First-principles data

Q: What does GGA-PBEsol give for InAlSe3 (space group R32)?
A: The G_Hill is 26.26 GPa, the VRH Young's modulus is 70.23 GPa, the elastic modulus C11 is 115.7 GPa, the elastic modulus C12 is 62.23 GPa, the elastic modulus C13 is 45.14 GPa and the elastic modulus C33 is 112.7 GPa.